Calculated properties

We ran HSE06 on r²SCAN geometries on an O atom (bonded to 1 In and 3 Zn; 3.99 Å from the defect) at an O vacancy holding one H (charge -1; as H on metal; the missing O was bonded to 1 In and 3 Zn; nearest metals In at 1.6 Å, In at 1.8 Å, Zn at 2.0 Å, Zn at 3.6 Å and In at 3.9 Å) in a-InGaZnO4 model prepared by cooling at 270 K/ps (remark: such values missed their lab check; a learned potential made the glass; metals trap two of the electrons, and in HSE06 such forms are almost never as stable as charge +1; includes a lasting rearrangement of the glass) and found that its quadrupole coupling C_Q of ¹⁷O is 2.20 MHz.